Task: estimate the HSE06 result for KBaCaYTe4 in P2/m.
Answer: calculated minimum direct band gap 2.11 eV and calculated electronic band gap E_g with SOC included 1.79 eV

Q: What does HSE06 give for Ba2TiO4 in I4/mmm?
A: The calculated minimum direct band gap is 3.48 eV.